Simulation summary

Calculations on Ge2Bi2Te5 (space group No. 1) (ordered P1 structure with 44% unlike-atom pairs) with DFT-PBEsol yield an energy per atom referenced to the Cm atomic arrangement of -7.590 meV per atom. Calculations on Pt8Fe3 (space group No. 12) with DFT-r2SCAN yield a magnetic moment per atom of 1.1 μB/atom.